Computed values

SbTeCl in P63mc was studied in r2SCAN+rVV10, where its average Bader charge of Sb equals 0.93 e, its average Bader charge of Te equals -0.29 e and its average Bader charge of Cl equals -0.64 e.